Task: estimate the LAK on r2SCAN geometries result for a hydroxyl's H at interstitial H (charge -1; with two electrons trapped on metals) in amorphous InGaZnO_x (In/Ga/Zn molar ratio 2/1/1) (remark: such values missed their lab check, which had only other elements; a learned potential made the glass; most sites may ionize in a larger cell; some sites aren't minima in HSE06; most sites include a lasting rearrangement of the glass; most sites are probably less stable than at charge +1).
Answer: size of the quadrupole coupling C_Q of ²H (mean over the 4 sites where its O is bonded to 1 In, 1 Ga and 1 Zn) 0.260 MHz and size of the quadrupole coupling C_Q of ²H (mean over the 4 sites where its O is bonded to 1 In and 2 Zn) 0.212 MHz

Task: estimate the r2SCAN result for a hydroxyl's H at an O vacancy holding two H (charge +2) in amorphous InGaZnO_x (In/Ga/Zn molar ratio 1/3/6) (remark: such values missed their lab check, which had only other elements; a learned potential made the glass; some sites aren't minima in HSE06; some sites include a lasting rearrangement of the glass).
Answer: size of the quadrupole coupling C_Q of ²H (mean over 8 sites) 0.237 MHz, size of the quadrupole coupling C_Q of ²H (lowest of 8 sites) 0.183 MHz, size of the quadrupole coupling C_Q of ²H (highest of 8 sites) 0.286 MHz and scatter (1σ) of the size of the quadrupole coupling C_Q of ²H (over 8 sites) 0.031 MHz

Q: What does r2SCAN give for a hydroxyl's H at interstitial H (charge +1) in amorphous InGaZnO_x (In/Ga/Zn molar ratio 1/4/1) (remark: such values missed their lab check, which had only other elements; a learned potential made the glass; some sites include a lasting rearrangement of the glass)?
A: The size of the quadrupole coupling C_Q of ²H (mean over 32 sites) is 0.245 MHz, the size of the quadrupole coupling C_Q of ²H (lowest of 32 sites) is 0.143 MHz, the size of the quadrupole coupling C_Q of ²H (highest of 32 sites) is 0.304 MHz, the scatter (1σ) of the size of the quadrupole coupling C_Q of ²H (over 32 sites) is 0.048 MHz, the size of the quadrupole coupling C_Q of ²H (mean over the 7 sites where its O is bonded to 2 Ga) is 0.249 MHz and the size of the quadrupole coupling C_Q of ²H (mean over the 6 sites where its O is bonded to 1 Ga and 1 Zn) is 0.249 MHz.

Q: What does r2SCAN give for a hydroxyl's H at interstitial H (charge +1) in amorphous InGaZnO4 (remark: such values missed their lab check, which had only other elements; a learned potential made the glass; some sites aren't minima in HSE06; some sites include a lasting rearrangement of the glass)?
A: The size of the quadrupole coupling C_Q of ²H (mean over the 12 sites where its O is bonded to 1 In and 2 Zn) is 0.241 MHz.